{"compound": "BuOH adsorbed on α-cristobalite SiO2(101) with 2.4 OSiMe3 and 2.4 OH per nm²", "system": "coverage 0.61 per nm², intact", "method": "RPBE-D3//r2SCAN+rVV10", "remark": "not checked against measurements; one of several forms of this termination", "adsorption energy (negative if bound) [eV]": -0.74}